Simulation summary

beta-Si₃N₄, Cr at the Si position, charge +1, spin 1/2, about Cs symmetry, nucleus: N with 2 Si at 1.76 to 1.77 Å and 1 Cr at 1.77 Å, 1.77 Å from the atom with the most spin, mean of 3 alike by r²SCAN on HSE06 geometries -> quadrupole coupling eQVzz/h of ¹⁴N -0.55 MHz, net spin on the atom (in its Voronoi cell) -0.051 electrons
orthorhombic Si₂N₂O (space group No. 36), O vacancy, charge -1, spin 1/2, about C1 symmetry, nucleus: N with 3 Si at 1.71 to 1.83 Å, 3.52 Å from the atom with the most spin by r²SCAN on HSE06 geometries -> quadrupole coupling eQVzz/h of ¹⁴N -2.16 MHz, net spin on the atom (in its Voronoi cell) 0.044 electrons
GaN, Ni at the Ga position, charge -1, spin 1, about C1 symmetry, nucleus: N with 3 Ga at 1.90 to 1.92 Å and 1 Ni at 2.01 Å, 2.01 Å from the atom with the most spin, the lower in isotropic coupling's size of 2 such by r²SCAN on HSE06 geometries -> quadrupole coupling eQVzz/h of ¹⁴N -0.82 MHz, net spin on the atom (in its Voronoi cell) 0.080 electrons